Compound & Space group & System & Functional & Remark & Result \\
\hline
aqueous reaction with reactants Cl$_{2}$ and Ge(OH)$_{2}$(GeH$_{3}$)$_{2}$ and products GeH$_{3}$Cl and GeCl(OH)$_{2}$(GeH$_{3}$) & - & 1 M in pure H2O, no dissociation, no explicit solvent waters & DLPNO-CCSD(T)/CBS//B3LYP-D4 plus ωB97M-V/SMD solvation & checked against only a few measurements & Gibbs energy of reaction at 25 °C -315.8 kJ/mol \\
bare AlN(10-10) & - & C atom (bonded to H and 2 C) of intact adsorbed acetylacetone (enol), coverage 1.08 per nm² & r2SCAN on r2SCAN+rVV10 geometries & at best metastable, as a reacted form is lower & Bader charge of C (ground state) 0.03 e; Bader charge of C (with the core hole, counting its charge) -1.22 e; adsorbate's gain of Bader electrons with the core hole (which overstates the charge transfer) 0.21 \\
LuNiC2 & Amm2 & r2SCAN structure, axes a < b < c & r2SCAN+SOC & the lattice has imaginary phonons at 295 K in one or more functionals & ballistic conductance per area (across the (001) plane) 0.173 ×10¹⁵ S/m²; ballistic conductance per area (across the (100) plane) 0.585 ×10¹⁵ S/m²; ballistic conductance per area (across the (010) plane) 0.265 ×10¹⁵ S/m²; ballistic conductance per area (across the (110) plane) 0.470 ×10¹⁵ S/m²; ballistic conductance per area (across the (101) plane) 0.511 ×10¹⁵ S/m²; ballistic conductance per area (across the (011) plane) 0.236 ×10¹⁵ S/m² \\
In-Ga-O in the amorphous phase (In:Ga at. ratio 1:1) & - & H atom (neighbours Ga at 1.67 Å (which has 4 O), In at 2.13 Å (5 O); nearest O at 2.69 and 2.71 Å) at an O vacancy holding one H (charge +1; as H on metal; the missing O was bonded to 1 In and 2 Ga; nearest metals Ga at 1.8 Å, Ga at 2.2 Å, In at 2.5 Å, Ga at 2.8 Å and In at 3.6 Å) & r2SCAN & such values missed their lab check, which had only other elements; a learned potential made the glass & quadrupole coupling C_Q of ²H 0.074 MHz; field-gradient asymmetry η 0.06 \\
zinc-blende AlAs & F-43m & P on As's site, neutral, 1e20 defects/cm³ & r2SCAN + T-matrix and Boltzmann transport & this method missed its lab check & lattice thermal conductivity at 200 K 93.9 W/(m K); lattice thermal conductivity at 400 K 48.6 W/(m K); lattice thermal conductivity at 600 K 32.0 W/(m K) \\
CH$_{3}$CH$_{2}$CH$_{3}$* decomposition to CH$_{3}$CH$_{2}$CH$_{2}$* + H* on the Si termination of C49-TiSi$_{2}$(021) in the a < c < b cell setting & - & - & harmonic transition-state theory on optB88-vdW//rev-vdW-DF2 & the same calculation in rev-vdW-DF2 missed its lab check on barriers & log10 of the forward rate constant in s⁻¹ (200 °C) -3.9; log10 of the forward rate constant in s⁻¹ (300 °C) -1.1; log10 of the forward rate constant in s⁻¹ (400 °C) 0.8; log10 of the backward rate constant in s⁻¹ (300 °C, per site at unit coverages) -4.3; log10 of the reaction probability per collision from the gas (300 °C) -13.2 \\
NiSi & Pnma & Cu dissolved, chemical-potential range limited by precipitation of the pure elements or by vacancies forming spontaneously, without other compounds as competing phases & RPBE on r2SCAN geometries & the same calculation in r2SCAN missed its lab check & equilibrium activation energy of diffusion by Ni vacancies, from its most stable site (Ni-rich) 5.34 eV; equilibrium activation energy of diffusion by Si vacancies, from its most stable site (Ni-rich) 1.79 eV; equilibrium activation energy of diffusion by Ni vacancies, from its most stable site (Si-rich) 3.11 eV; equilibrium activation energy of diffusion by Si vacancies, from its most stable site (Si-rich) 3.26 eV \\
Ir$_{3}$Ta & Pm$\bar{3}$m & (111) antiphase boundary, one half-crystal displaced by 1/2[1$\bar{1}$0] relative to the other & r2SCAN & rough & expansion normal to the fault 0.04 Å \\
amorphous InGaZnO$_{4}$ quenched at 3 K/ps & - & O atom (bonded to 1 Ga and 2 Zn; 3.16 Å from the defect) at interstitial H (charge +1; as a hydroxyl; nearest metals Zn at 2.4 Å, Zn at 2.4 Å, In at 2.6 Å, Zn at 2.7 Å and In at 2.9 Å) & LAK on r2SCAN geometries & such values missed their lab check; a learned potential made the glass & quadrupole coupling C_Q of ¹⁷O 5.14 MHz \\
S-for-Al substitution at the Σ9 (221)[1$\bar{1}$0] STGB of CsCl-type RuAl & - & areal solute density 1/0.80 nm⁻² & PBEsol & not checked against measurements & Rice-Wang change in the work of separation per solute atom (negative if embrittling) (solute at its most stable site on either fracture surface) -1.29 eV \\
bare CoSi2(111), ending in a Si-Co-Si trilayer & - & surface Co atom (bonded to 7 Si, and to Si of the adsorbate; 0.4 Å below the adsorbate-free surface's top heavy atom) beside reacted SiHMe3 (split into C3H9Si (on Co) and H (on Co and Si)), coverage 0.91 per nm² & r2SCAN+rVV10 & other products may be lower & shortest bond length Co-Si 2.22 Å; longest bond length Co-Si 2.46 Å; bond length Co-Si (to the adsorbate) 2.47 Å \\
isolated F⁰–Ca⁰ atom pair & - & lowest-energy electronic solution found, head-on encounter, energy as E$_{CM}$ & scalar-relativistic r2SCAN & not checked against measurements & distance of closest approach (at 1000 eV) 0.3715 Å; distance of closest approach (at 3000 eV) 0.2277 Å \\